DFT results

| compound | symmetry | system | functional | remark | result |
|---|---|---|---|---|---|
| CoVMn2Mo2 | C2/m | - | DFT (PBEsol) | - | polycrystalline longitudinal sound velocity 6.944 km/s; polycrystalline shear wave velocity 3.639 km/s; elastic-constant Debye temperature T_D 525.2 K |
| Al5InN4As2 | R3 | substitutional zinc on the aluminum site (site 2 of 3), 1 in 10 | r2SCAN meta-GGA | - | unit cell dimension a 5.986 Å; cell parameter along the c axis 17.98 Å; doped-site bond distance d_avg, averaged over the 3 nearest neighbours 2.157 Å; lattice volume change on a per-atom basis -1.755 % |
| NiCu3Ba2P8 | P-4m2 | - | r2SCAN meta-GGA | - | DOS near E_F (about ±0.4 eV) 0.175 states/eV per atom; alloy formation enthalpy from the I4/mmm parent compounds BaNi2P4 and BaCu2P4 -18.84 meV atom⁻¹ |
| VNb3Te8 | R-3m | sheet, 1 layer | rVV10 | not the ground state | work function φ 4.75 eV |
| ScSbO4 | P2_1/c | - | DFT-LDA | - | reciprocal of the direction-averaged inverse hole effective mass 1.793 m0 |
| ZrNiSi2 | Cmcm | (001) surface, 5.7 Å film | DFT (PBEsol) | - | work function φ 4.51 eV |
| Mo3Ti4 | - | (10-11) film, about 11 Å thick ({433} on the underlying cubic axes), with Hf for the outermost Ti | HSEsol | - | calculated band gap E_g 0.00 eV |
| Zn4N2HF | F222 | - | HSE06 hybrid DFT | - | atomic volume 10.9 Å3/atom |
| Ni3PdSc4 | R-3m | (10-10) slab, 5.2 Å film | DFT (PBEsol) | - | E_surf 1.58 J/m² |
| Cs2As3 | Fmmm | substitutional silicon on the arsenic site (site 2 of 2), 1 in 18 | HSE06 hybrid DFT | - | calculated maximum bandgap in the neighbourhood of the Fermi energy 0.458 eV; calculated gap between the highest occupied and lowest unoccupied levels 0.458 eV; cell spin magnetic moment 1 Bohr magnetons; highest spin magnetic moment among all atomic sites 0.191 Bohr magnetons |
| NiV3 | Pm-3n | - | r²SCAN+SOC | - | DOS near E_F (about ±0.4 eV) 1.280 states/eV per atom |
| K2NbBr2I4 | C2/m | - | r2SCAN meta-GGA | - | average distance between K and its 10 nearest neighbours 3.810 Å |